DFT results

formula; symmetry; system; theory; result
SrMnTc2O6; Pmc21; -; r2SCAN+U; "largest atomic moment 4.26 μB; magnetisation 0.00 T; lead of parallel spins over the best other order -4.2 meV per magnetic atom"
FeCrI2F2; I4122; -; r2SCAN+U; net moment 0.00 μB/atom
Fe4Co5Ga; C2/m; -; r2SCAN; volume 11.5 Å³/atom
Mg3SnP2Te2; P-4m2; -; r2SCAN; computed band gap 1.15 eV
LuCo5; P6/mmm; double counting: fixed, kelvin: 600; PBEsol+DMFT at 600 K with a fixed double counting, paramagnetic; "paramagnet's gap by DMFT 0.0 eV; mass enhancement by DMFT 2.2; electronic heat capacity coefficient γ by DMFT, per formula unit 84.5 mJ/(mol K²); paramagnet's largest lasting local moment along one axis by DMFT 0.7 μB; largest instantaneous local moment along one axis by DMFT 1.58 μB"
Li2Au3Tl2; P6/mmm; -; r2SCAN; "density 11.29 g/cm³; cohesive energy 2.72 eV/atom; states at Fermi level 0.45 per eV per atom"
La2O2(TeO3); P-1; -; PBE; energy of formation -2.57 eV/atom
Lu2InF7; Cmm2; -; the learned potential PET-MAD, at its own relaxed structure and not DFT's; "volume in a learned potential, at its own relaxed structure 16.55 Å³ per atom; formation energy in a learned potential, at its own relaxed structures -3.871 eV per atom; energy above rivals in a learned potential, at its own relaxed structures 33 meV per atom"